First-principles data

AcNiIrO6 (P312, trigonal) by r²SCAN+U shifted to the HSE06 gap → refractive index at long wavelengths 2.71, electronic permittivity 7.33, refractive index at 589 nm 3.08, birefringence at long wavelengths 0.347, birefringence at 589 nm 0.872, onset of direct absorption at 1 per μm 1.75 eV
Ni2Pt2GeSi (P4mm, tetragonal) by DFT-r2SCAN → volume 13.1 Å³/atom